Computed values

PET-OMat-S (machine-learned potential) predicts that cesium hexabromoselenate in Fm-3m, No. 225 has an atomic volume of 39 A^3/atom.
r2SCAN gives In2Sb2Se3Te3 in Imm2, No. 44 (-1% uniaxial strain along [001]) a unit-cell edge length a of 4.264 Å, a cell length b of 5.994 Å, a cell parameter along the c axis of 22.21 Å, a D_calc of 6.393 g cm⁻³, an average distance from each atom to its closest neighbor of 2.909 Å and a minimum first-shell distance around Te of 2.994 Å.